Computed values

## potassium sodium gallium antimonide K<sub>6</sub>Na<sub>3</sub>GaSb<sub>4</sub> (#194), hole trapped by its own lattice distortion
r2SCAN+rVV10 results
trapping energy E<sub>trap</sub>: 0.09 eV
level position above the VBM: 0.54 eV
distortion energy E<sub>dist</sub>: 0.45 eV

## β-Mn-type Mo<sub>3</sub>Al<sub>2</sub>C(110) surface, terminated by 2 Mo, with 2 Al beneath
r2SCAN results
half the trace of the surface stress tensor (tensile positive): 1.2 N/m

## CaAl2Te4 (P4/nbm), interstitial Al
r2SCAN+rVV10 with HSE06 band edges results
remark: further charges may be stable
number of unpaired spins in charge state +2: 1
number of unpaired spins in charge state +1: 0.00

## PuS (R-3m), (10-11) surface, ending in Pu over S
r2SCAN results
work function Φ: 3.26 eV

## Ag<sub>2</sub>CdSnTe<sub>3</sub>S(010) surface (#8), Ag-terminated, with 2 Te beneath, from the bulk band edges
HSE06 results
valence band maximum below the vacuum level: 5.68 eV

## perovskite KMgF<sub>3</sub> (#221), F self-interstitial (F<sub>i</sub>)
r2SCAN with HSE06 band edges results
free-to-bound emission linewidth at 300 K (electron capture in charge state 0): 1.06 eV

## CuBS<sub>2</sub> (#122), B-site vacancy (VB)
r2SCAN with HSE06 band edges results
number of unpaired spins in charge state +1: 0.00
number of unpaired spins in charge state 0: 1
number of unpaired spins in charge state -1: 0.00
number of unpaired spins in charge state -2: 1
number of unpaired spins in charge state -3: 0.00

## baddeleyite-type HfO<sub>2</sub>, C–Sr complex (CO–SrHf)
r2SCAN results
relative energy of the most stable configuration found at 4.6 Å separation (q = -4, closest pair set to zero): -0.90 eV
relative energy of the most stable configuration found at 4.92 Å separation (q = -4, closest pair set to zero): -1.10 eV

## Ba<sub>3</sub>ZnAl<sub>4</sub> intermetallic (#59), (010) face, Ba-terminated, with Al beneath
r2SCAN results
γ<sub>surf</sub>: 0.52 J m⁻²

## sinoite (Si<sub>2</sub>N<sub>2</sub>O), nitrogen–silicon divacancy (VN–VSi)
r2SCAN results
remark: v_N–v_Si can rearrange into a lower defect; v_N can rearrange into a lower defect; a lower state of v_Si(+1) may be missing; v_Si can rearrange into a lower defect
binding energy (V<sub>N</sub><sup>•</sup> + V<sub>Si</sub><sup>•</sup> → (V<sub>N</sub>-V<sub>Si</sub>)<sup>••</sup>, energy cost of separating the pair): 2.11 eV

## CaCe2Br6 (C2/m)
r2SCAN+rVV10 results
volume: 33.1 Å³ per atom

## B2 TiRh (Pm-3m), (100) surface, ending in half a plane of Ti over Rh
r2SCAN results
γ<sub>surf</sub>: 2.41 J m⁻²

## olivine-type Ca<sub>2</sub>SiS<sub>4</sub>, Si-on-S antisite defect (SiS), site 8d at 0.17 0.54 0.27
r2SCAN with HSE06 band edges results
remark: further charges may be stable
(0/−1) level relative to the valence band maximum: 2.94 eV
(0/−1) level's depth below the conduction band minimum: 1.31 eV
(−1/−2) level relative to the valence band maximum: 3.68 eV
(−1/−2) level's depth below the conduction band minimum: 0.57 eV

## 4H-SiC (P63mc), O on C's site next to P on C's site
HSE06 results
remark: shallow levels aren't counted
highest stable q: 3 e
min. stable charge state: 1 e

## CaB4S7 (Pmn21), N on S's site, site 4b at 0.24 0.84 0.51
r2SCAN with HSE06 band edges results
remark: further charges may be stable
number of unpaired spins in charge state 0: 1
number of unpaired spins in charge state -1: 0.00

## epsilon-Bi<sub>2</sub>O<sub>3</sub> (#56), Zr substituting for Bi (ZrBi), in the growth that favours it most
r2SCAN with HSE06 band edges results
formation energy with the Fermi level at midgap: 1.27 eV

## magnesium cadmium telluride MgCd<sub>3</sub>Te<sub>4</sub> (#121), Cd-site vacancy (VCd), site 4d at 0 0.5 0.25
HSE06 results
remark: further charges may be stable
(+2/0) level relative to the valence band maximum: 0.36 eV
(+2/0) level's depth below the conduction band minimum: 1.66 eV
(0/−2) level relative to the valence band maximum: 0.75 eV
(0/−2) level's depth below the conduction band minimum: 1.26 eV

## samarium manganese silicide SmMnSi<sub>2</sub> (#63), (010) face, Si-terminated, with Sm beneath
r2SCAN results
remark: 4f moments left out
site-projected magnetic moment of the outermost Mn atoms: 3.31 Bohr magnetons

## cesium hafnium fluoride Cs<sub>2</sub>HfF<sub>6</sub> (#164), Ba substituting for Cs (BaCs)
r2SCAN with HSE06 band edges results
remark: further charges may be stable
(+1/0) level relative to the valence band maximum: 7.48 eV
(+1/0) level's depth below the conduction band minimum: 2.09 eV

## η2-CuAl (C2/m), dilute Sn solute
r2SCAN results
remark: it replaces Al; with a chemical potential of -0.26 eV for the replaced atom
E<sub>sol</sub> relative to the pure solute element: 0.72 eV

## strontium iridium silicide Sr<sub>2</sub>IrSi<sub>3</sub> (#69), (010) face, terminated by a half-occupied layer of Sr, with IrSi<sub>3</sub> beneath
r2SCAN results
half the trace of the surface stress tensor (tensile positive): 0.2 N/m

## β-Ga<sub>2</sub>O<sub>3</sub>, C–Hf complex (CO–HfGa)
HSE06 results
remark: C_O–Hf_Ga(+5) may not be converged; the host may rearrange around C_O–Hf_Ga(+5); shallow levels aren't counted
highest stable q: 5 e

## copper ruthenium oxide Cu<sub>2</sub>RuO<sub>5</sub> (#12), (001) face, O-terminated, with Ru beneath
r2SCAN results
γ<sub>surf</sub>: 0.46 J m⁻²

## thallium lead sulfide Tl<sub>2</sub>PbS<sub>2</sub> (#164)
HSE06 results
calculated monolayer bandgap E<sub>g</sub>: 1.39 eV